B2GP-PLYP-D3(BJ)//ωB97X-D3(BJ) gives H atom loss from gaseous WHCl5 to form WCl5 (remark: not checked against measurements) a bond dissociation energy at 0 K of 1.33 eV.
RPBE//rev-vdW-DF2 gives the reaction AlCl3* + ScI3* → AlCl3I* + ScI2* on Al/Sc-terminated Al3Sc(111) (remark: this method puts whole depositions too far uphill) a reaction energy (each species adsorbed separately) of 1.13 eV.
CCSD(T)//ωB97X-D3(BJ) gives gaseous WF6 (name: tungsten hexafluoride) (remark: not checked against measurements; a large triples correction) a vertical ionization energy of 15.56 eV.
r2SCAN predicts that a Ga atom (bonded to 4 O; 2.40 Å from the defect) at interstitial H (charge +1; as a hydroxyl; nearest metals Ga at 2.4 Å, Zn at 2.7 Å, Zn at 2.8 Å, Zn at 2.9 Å and Ga at 3.0 Å) in amorphous In-Ga-Zn oxide (In:Ga:Zn = 3:1:1) (remark: such values missed their lab check; a learned potential made the glass) has a quadrupole coupling C_Q of ⁷¹Ga of 18.9 MHz and a field-gradient asymmetry η of 0.55.
r2SCAN predicts that a Zn atom (bonded to 4 O at 1.92 to 1.99 Å) in amorphous indium-zinc oxide (1:5 In:Zn) (quenched structure 1, no defects) (remark: such values missed their lab check; a learned potential made the glass) has a quadrupole coupling C_Q of ⁶⁷Zn of 12.2 MHz and a field-gradient asymmetry η of 0.89.
DD-RSH-CAM gives a substitutional Ag impurity at the Si site in zinc-blende SiC (remark: less sure for a partly filled d or f shell; a charge may not be stable) a transition level above valence band (-1/-2) of 2.27 eV and a transition level below conduction band (-1/-2) of 0.17 eV.
r²SCAN+rVV10 gives a 4-atom Rh cluster on TiN(111), with a full layer of O in the places of the next N (lowest form found, unreacted with the surface) (remark: this method missed its lab check; rests on an intact structure that is metastable against reacting with the surface; an idealized termination) a binding energy per atom against isolated adatoms (positive if bound) of 0.82 eV, an energy to detach one atom as an isolated adatom of 1.62 eV, an energy per atom relative to the bulk metal of 2.64 eV, a binding energy per atom against free atoms (positive if bound) of 3.15 eV and an energy to split into adsorbed clusters of 2 and 2 atoms of 2.50 eV.
one-shot HSE06 on r²SCAN+rVV10 orbitals and geometries gives a freestanding rutile-type TiO2 (P42/mnm) nanosheet with (101) faces and a thickness of 6 cation layers (2×1 slab, coverage of 5 H2O per 50 Å² on each face) (remark: not checked against measurements; some molecules are loosely bound and turn easily; sensitive to the arrangement of H; the k-mesh can miss a band edge) an ionisation energy (face with the higher vacuum level) of 6.91 eV and an ionisation energy (face with the lower vacuum level) of 6.64 eV.
r²SCAN+rVV10 gives perovskite-phase SrTiO3 with Ge occupying 1 of the Ti sites in 8 formula units (fully relaxed, R-3, pseudocubic setting, a ≤ b ≤ c) (remark: this method missed its lab check; functionals disagree on whether it's polar; its symmetry isn't settled; omits the quantum motion that keeps real SrTiO3 non-polar) a soft-mode frequency along a of 62 cm-1, a soft-mode frequency along b of 62 cm-1, a soft-mode frequency along c of 62 cm-1, a soft-mode share of the ionic permittivity along a of 0.35, a soft-mode share of the ionic permittivity along b of 0.35 and a soft-mode share of the ionic permittivity along c of 0.35.
r²SCAN+rVV10//rev-vdW-DF2 gives the reaction MoO2I* → MoOI* + O* on Mo(110) precovered with 6.2 O per nm² (1.12 nm² cell) (remark: the same calculation in rev-vdW-DF2 missed its lab check on clean surfaces' barriers; the layer rearranges into a higher form than its reference, and a lower one may exist; the clean surface's value is doubtful) an energy of the transition state less that on the clean surface, both relative to the gas of 1.75 eV.
r²SCAN+rVV10 predicts that CH3 adsorbed on the clean RuAl(110) surface (adsorbed without dissociation, 1.00/nm²) (remark: this method missed its lab check) has an adsorption energy (negative if bound) of -2.17 eV.
r²SCAN+rVV10 predicts that a C atom (in C10H18HfNO; bonded to H, O and 2 C) of the adsorbed product of the step O-Hf(C5H5)(NMe2)2* + iPrOH → O-Hf(C5H5)(NMe2)(OiPr)* + HNMe2 (earlier: HfCp(NMe2)3 binds at O-H and loses NMe2 as HNMe2) on OH-terminated α-cristobalite SiO2(101) bearing 4.9 single Si–OH groups per square nanometer (θ = 0.61 nm⁻²) (remark: the product may have lower forms) has a bond length C-H of 1.10 Å, a bond length C-O of 1.43 Å, a bond length C-C of 1.52 Å and a height above the adsorbate-free surface's top heavy atom of 2.2 Å.
ωB97M-V/SMD//B3LYP-D4 predicts that the second saddle point along the reaction coordinate for Si–N cleavage by HF2⁻ in water (SiCN modeled as a Si(CH2SiH3)(OH)2-NHSiH3 cluster) (3 further explicit waters, etchant at 1 mol/L, associative path; at this point: Si-N breaks) has a Si-N Wiberg bond order (bond to the leaving group) of 0.20, an intrinsic atomic orbital charge on the central Si of 1.83 e and an intrinsic atomic orbital charge on the leaving N of -0.98 e.
r²SCAN+rVV10 predicts that the band of the Ga-O stretch of OH bonded to Ga (mixed with the antisymmetric Ga-O stretch of OH bonded to two Ga; the 2nd highest in wavenumber of 3 such; 2 modes per cell) on hydroxylated β-Ga2O3(010), with 5.8 terminal OH and 5.8 bridging OH per nm² (1.4 nm² cell) (remark: noisy force constants) has a Cartesian force constant between the bond's two atoms (along the bond) of 12.7 eV/Å².
optB88-vdW//PBE0-D3(BJ) gives the gas-phase reaction SiHBr3 → SiBr2 + HBr (remark: the same calculation in ωB97M-V missed its lab check on main-group barriers) an activation enthalpy at 298 K (one step) of 208.3 kJ/mol.
optB88-vdW//rev-vdW-DF2 gives the reaction Ru(cymene)* + O* → Ru(cyclo[C(C(CH3)2)CHCHC(CH3)CHCH])* + OH* on Ru(0001) (cymene: p-cymene) (remark: the same calculation in rev-vdW-DF2 missed its lab check; the barrier may be too low, as DFT didn't follow the whole path) an activation barrier from the separately adsorbed reactants of 1.44 eV.
ωB97M-V/SMD//B3LYP-D4 gives the first transition state in the aqueous cleavage of the Si-N bond of Si(OH)2-NH in the ring Si(OH)2NH(SiH2NH) (a cluster model of silicon nitride) by HF with H3O⁺ (3 further explicit waters, etchant at 1 mol/L, its parts already together, associative path; at this point: Si-F forms and 2 H transfers) a Si-N Wiberg bond order (bond to the leaving group) of 0.48, an intrinsic atomic orbital charge on the central Si of 1.85 e, an intrinsic atomic orbital charge on the leaving N of -0.96 e and a Si-F Wiberg bond order (forming bond) of 0.15.
transition-state theory on optB88-vdW//r²SCAN+rVV10 predicts that the reaction Ru(CO)3(tmm·H)* + H2 → Ru(CO)2(tmm·H)(H2)* + CO on hydroxylated monoclinic ZrO2(-111), with 4.5 bridging OH per nm², carrying the product of O-H* + Ru(tmm)(CO)3 → O-Ru(CO)3(tmm·H)* (10 Pa gas pressure, 1.33 nm² cell) (remark: not checked against measurements; a lower path may exist; the ligand could probably leave far faster unaided) has a Arrhenius activation energy of the reaction from the adsorbed state (250 °C) of 0.90 eV, a log10 of the rate constant of the reaction from the adsorbed state in s⁻¹ (250 °C) of 5.5 and a log10 of the reaction probability per collision (250 °C) of -9.7.
rev-vdW-DF2 predicts that an ordered monolayer of the thiol C12H26S (R-SH → RS* + H*, R = dodecyl, H* on a surface anion) on bare rutile SnO2(110) (4.66 molecules per nm², 2 per cell) (remark: sensitive to the slab's thickness; the slab's gap closes, so charge may pass between its sides) has a number of gauche bonds in the tails of 0 per cell, a mean number of bonds to the surface of 1 per molecule and a mean bond length from the molecule's S to the surface's Sn of 2.55 Å.
PBE0-D3(BJ)//ωB97X-D3(BJ) gives the gas-phase dissociation MoCpMe(CO)3 → MoCpMe(CO)2 + CO (remark: not checked against measurements) a bond dissociation energy at 0 K of 1.76 eV.
r²SCAN+rVV10 predicts that the reaction Cl* + SiH3Me → H* + SiH2MeCl (SiH3Me = methylsilane) on 2×1 reconstruction of the Si0.5Ge0.5 (100) surface terminated with one chlorine per dimerized atom (1.22 nm² supercell) (remark: not checked against measurements; one random arrangement of the alloy) has a reaction energy (from the separated reactants to the adsorbed products) of -0.39 eV, a reaction energy (from the separated reactants to the separated products) of -0.35 eV and a desorption energy of the gaseous product of 0.04 eV.
binary-encounter-Bethe (BEB) theory on Hartree-Fock orbitals with an ωB97M-V threshold gives gaseous SiPh(OMe)3 (name: trimethoxy(phenyl)silane) (remark: not checked against measurements) a total electron-impact ionization cross section at 10 eV of 0.310 Å², a total electron-impact ionization cross section at 12 eV of 1.05 Å², a total electron-impact ionization cross section at 15 eV of 3.13 Å², a total electron-impact ionization cross section at 20 eV of 8.18 Å², a total electron-impact ionization cross section at 30 eV of 16.8 Å² and a total electron-impact ionization cross section at 50 eV of 24.7 Å².
DLPNO-CCSD(T)/CBS//B3LYP-D4 plus ωB97M-V/SMD solvation predicts that F⁻-mediated splitting of Si(OH)3-OSiH3 (SiO2 model cluster) at its Si–O bond under aqueous conditions (no further explicit waters, etchant at 1 mol/L, associative path) (remark: this method missed its lab check; the change with temperature is unreliable; with so few waters the separated reactants lie too high, so the etchant seems too reactive) has a log10 of the Eyring rate per bond in s⁻¹ (80 °C, 1 mol/L of etchant) of 6.6.
harmonic transition-state theory on optB88-vdW//rev-vdW-DF2 predicts that loss of one H atom from adsorbed C2H6 to the surface, forming C2H5* and H*, on Si-terminated NbSi2(10-12) (remark: the same calculation in rev-vdW-DF2 missed its lab check on barriers) has a log10 of the forward rate constant in s⁻¹ (200 °C) of -0.2, a log10 of the forward rate constant in s⁻¹ (300 °C) of 1.7, a log10 of the forward rate constant in s⁻¹ (400 °C) of 3.0, a log10 of the backward rate constant in s⁻¹ (300 °C, per site at unit coverages) of 0.3 and a log10 of the reaction probability per collision from the gas (300 °C) of -9.9.